Computed values

RuIrCo (Imm2), (100) surface, 4.0 Å film / DFT (PBE) / average nearest-neighbor distance: 2.467 Å / distance between the top and bottom atomic planes of the slab: 2.489 Å / minimum distance between any two atoms: 2.380 Å
orthorhombic ZnMgO2 (Pmn21, orthorhombic), (100) slab, 9.9 Å thick film / DFT (PBE) / average nearest-neighbor distance: 1.948 Å / distance between the top and bottom atomic planes of the slab: 8.288 Å / minimum distance between any two atoms: 1.892 Å
hcp elemental silver (P63/mmc, hexagonal), (11-20) slab, 4.3 Å thick film / BLYP (remark: doubtful: it includes the strain energy of another functional's geometry) / surface formation energy: 0.38 J/m^2; vs experiment: Ag (Fm-3m): mean surface energy = 1.14 J/m² (crystal-vapour)
orthorhombic VMo3S8 (Imm2, orthorhombic) / GFN1-xTB (tight binding) / D(E) averaged from about 0.4 eV below to about 0.4 eV above EF: 0.412 states/eV per atom
cubic InAl3P4 (P-43m, cubic) / WC / calculated band gap: 1.63 eV
tetragonal AuNa2 (I4/mcm, tetragonal), (101) slab, 8.7 Å thick film / DFT-LDA / average nearest-neighbor distance: 2.832 Å / distance between the top and bottom atomic planes of the slab: 7.404 Å / minimum distance between any two atoms: 2.713 Å
monoclinic PtZrSe2Te2 (Pm, monoclinic), atomically thin sheet, 1-layer / PBE+D3(BJ) / calculated band gap: 0.15 eV
monoclinic Al4GaInP4As2 (C2, monoclinic), neutral point defect Al_Ga, 48-site supercell / DFT (PBEsol) / average outward breathing displacement of the defect's nearest neighbours: 0.002 Å / maximum displacement of a host atom from its unrelaxed position: 0.007 Å
orthorhombic magnesium ditantalate (Amm2, orthorhombic) / PBE+U / Γ-point frequency of the computational cell's topmost phonon branch: 950.4 1/cm
cubic tripotassium antimonide (Fm-3m, cubic), (110) slab, 11.9 Å thick film / HSE06@PBE / electron affinity: 2.07 eV; vs experiment: K3Sb (cubic, Fm-3m): electron affinity = 0.9 eV (p-type photocathode)
orthorhombic Co2MoTi3 (Fmm2, orthorhombic) / EAM (force field) (remark: doubtful: it relaxed to a cell whose proportions differ from the given one's by over 8%) / V/N: 15.2 Å³ per atom
monoclinic TlBS3 (P21/c, monoclinic), point defect Si_Tl, doped with 25% silicon / r2SCAN meta-GGA / total spin magnetic moment of the cell: 1.001 μB / largest atomic spin magnetic moment: 0.235 μB
monoclinic BaTe2O6 (P21/m, monoclinic), point defect La_Ba, site fraction 1/4 / r2SCAN meta-GGA / unit-cell parameter a: 5.587 Å / unit-cell parameter b: 7.412 Å / unit cell dimension c: 6.902 Å / mean dopant–neighbour distance over the 10 closest atoms: 2.824 Å / relative change in volume per atom: -1.221 %
CoFe, (110) film, about 8 Å thick, with Ga for the outermost Fe / DFT (PBEsol) / average nearest-neighbor distance: 2.377 Å / thickness d from the bottommost to the topmost atom: 6.179 Å / nearest-neighbour separation between a substitutional atom and the host film: 2.437 Å
InS (R3m), sheet, 4 layers / PBE+D3(BJ) (remark: doubtful) / valence band maximum below the vacuum level: 5.90 eV
monoclinic NiIrGe2 (P21/m, monoclinic), (010) slab, 3.6 Å thick film / DFT (PBEsol) / surface formation energy: 1.38 J/m^2